DFT results

With PBEsol on HSE06 geometries, we obtain for Al-site Ge neighboring N-site S (GeAl–SN) in AlN (charge +1, spin 1/2, about Cs symmetry, nucleus: Al with 4 N at 1.89 to 1.90 Å, 3.33 Å from the atom with the most spin) (remark: this charge is never the stable one) a ²⁷Al C_Q of 1.31 MHz and a net unpaired spin inside the atomic Voronoi polyhedron of 0.015 electrons.
Calculations on the reaction TaCp(NH)(CO)2* → TaCp(CO)2* + NH* on N-terminated ε-TaN(10-11) with r2SCAN+rVV10//rev-vdW-DF2 (remark: the same calculation in rev-vdW-DF2 missed its lab check; the barrier may be far too high, as the path may not begin at the reactant's lowest pose; only an estimate, as no saddle converged) yield an E_a from the adsorbed reactant of 0.72 eV.
Calculations on the etch step (*O)3Si(OSi(CH3)3) + HF(g) + HF(g) → (*O)3SiF + HF(g) + Si(CH3)3(OH)(g) (HF replacing OSi(CH3)3, with a second HF as the proton's relay) on a-SiO2 with 2.1 OSiMe3/nm² and 2.1 OH/nm² (at the Si that starts bonded to O at 1.59, O at 1.61, O at 1.65 and O at 1.65 Å, whose 1.59 Å bond breaks, 1.45 nm² cell) with r2SCAN+rVV10 (remark: one patch of a glass that a learned potential made; one site of one small amorphous model) yield a lower limit of the transition-state imaginary vibrational frequency of 326 1/cm.
With r2SCAN+rVV10 on rev-vdW-DF2 geometries, we obtain for an ordered monolayer of the thiol C12H26S (R-SH → RS* + ½ H2, R = dodecyl) on clean Cu(110) (5.58 molecules per nm², 1 per cell) (remark: not checked against measurements; without the metal adatoms that real thiolates bind; a thicker slab binds a little more weakly) a SAM formation energy per molecule vs the unfunctionalized surface and gas-phase precursor (negative if exothermic) of -2.65 eV.
Calculations on In-site W neighboring an O interstitial (W_{In}–O_{i}) in bixbyite In2O3 (in its lowest form at each charge) with HSE06 (remark: not checked against measurements) yield an E_f(strained) − E_f(unstrained) for q = +3 at E_F = E_VBM, hydrostatic ΔV/V_0 = -1.5% of 121 meV, an E_f(strained) − E_f(unstrained) for q = +3 at E_F = E_VBM, hydrostatic ΔV/V_0 = +1.5% of -122 meV, a strain-induced change in formation energy of the defect in charge state +3 with the Fermi level at the valence band maximum, most favourable orientation, (001) biaxial strain of -2% of 194 meV, a strain-induced change in formation energy of the defect in charge state +3 with the Fermi level at the valence band maximum, most favourable orientation, (001) biaxial strain of +2% of -139 meV, a change in defect formation energy at -1% strain under uniaxial stress along [110] for charge state +3, most favorable orientation, Fermi level at the VBM of 14 meV and a change in defect formation energy at +1% strain under uniaxial stress along [110] for charge state +3, most favorable orientation, Fermi level at the VBM of -51 meV.
With r2SCAN + T-matrix and Boltzmann transport, we obtain for O-site Br (BrO) in ZnInGaO4 (No. 160) (ordered model, (1 Ga + 3 Zn)-coordinated O site, charge +1, no free-carrier scattering, 1e20 defects/cm³) (remark: this method missed its lab check on dopants that give free carriers; the defect's scattering is probably a little low; the real, disordered material conducts heat much less well) an average rate of phonon scattering by defects at 0.5 THz of 0.011 ns⁻¹, an average rate of phonon scattering by defects at 1 THz of 0.31 ns⁻¹, an average rate of phonon scattering by defects at 1.5 THz of 4.6 ns⁻¹, an average rate of phonon scattering by defects at 2 THz of 120 ns⁻¹, an average rate of phonon scattering by defects at 3 THz of 63 ns⁻¹ and an average rate of phonon scattering by defects at 4 THz of 77 ns⁻¹.
With r2SCAN on HSE06 geometries, we obtain for O-site N neighboring an Al vacancy defect (NO–VAl) in theta-Al2O3 (charge +1, spin 1/2, on the Al site with 4 O at a mean 1.77 Å and the O site with 3 Al at a mean 1.83 Å, about C1 symmetry, nucleus: Al with 6 O at 1.83 to 2.07 Å, 3.12 Å from the atom with the most spin) a ²⁷Al C_Q of 7.45 MHz and a net unpaired spin inside the atomic Voronoi polyhedron of 0.011 electrons.
With LAK ΔSCF on r2SCAN geometries, we obtain for a Zn atom (neighbours O at 1.93, 1.95 and 2.02 Å; H at 1.66 Å; nearest metal Zn at 2.92 Å; 1.66 Å from the defect) at an O vacancy holding one H (charge -1; as H on metal; the missing O was bonded to 1 Ga and 2 Zn; nearest metals Zn at 1.4 Å, Ga at 1.6 Å, Zn at 2.3 Å, Zn at 3.2 Å and Zn at 3.3 Å) in a-GaZnO (Ga:Zn = 1:2) (remark: not checked against measurements; a learned potential made the glass; metals trap two of the electrons, and in HSE06 such forms are almost never as stable as charge +1; without the cell's charged background, about 0.2 eV higher per unit of positive charge) a Zn 2p core-level binding energy shift relative to the Zn average in the defect-free film of -0.19 eV.